{"compound": "SiO2/Si3N4", "system": "Si atom (bonded to 3 O at 1.62 to 1.68 Å and 1 Si at 2.48 Å; 1.3 Å from the defect's centre; 3.9 Å into the amorphous SiO2 from the interface) at an O vacancy (charge 0; 5.1 Å into the amorphous SiO2 from the interface) in a stack", "method": "r²SCAN ΔSCF on HSE06 geometries", "remark": "atoms' shifts narrowly missed their lab check; one small model of the interface; the frozen core made Si's shifts 12% too large in test molecules; includes this model's interface dipole", "ΔEB(Si 2p) referenced to the average line position inside the a-Si3N4 layer without the defect [eV]": 0.99}
{"compound": "SiO2 on Si(001) under 1.5% biaxial compression", "system": "Si atom (bonded to 3 Si at 2.36 to 2.38 Å; 0.0 Å from the defect's centre; 0.5 Å into the Si from the interface) at a Si dangling bond (backed by three Si) (charge -1; 0.5 Å into the Si from the interface) in a stack", "method": "PBEsol ΔSCF on HSE06 geometries", "remark": "atoms' shifts narrowly missed their lab check; one small model of the interface; the frozen core made Si's shifts 12% too large in test molecules", "defect-induced shift in the Si 2p binding energy of the same atom [eV]": -1.28, "Si 2p initial-state shift referenced to the same atom without the defect [eV]": -1.00, "final-state (screening) contribution to the Si 2p binding energy shift relative to the same atom in the defect-free structure [eV]": -0.28}